formula & system & theory & remark & deformation energy of the surface [eV] & deformation energy of the adsorbate [eV] & interaction energy of the deformed adsorbate and surface [eV] & nonlocal dispersion term of the adsorption energy [eV] \\
\hline
Mo(CO)₆ adsorbed at a hydroxylated wurtzite ZnO(0001) surface bearing 5.6 OH in bridging sites per nm² & molecular adsorbate, areal density 0.92 nm⁻² & r2SCAN+rVV10 & the slab has an unscreened polarization field; a bond of the surface opens & 3.21 & 2.67 & -7.38 & -0.59 \\
SiMe2Cl2 adsorbed on bare monoclinic HfO2(-111) & molecular adsorbate, areal density 0.76 nm⁻² & r2SCAN+rVV10 & at best metastable, as a reacted form is lower in r2SCAN+rVV10 & 0.10 & 0.09 & -1.09 & -0.47 \\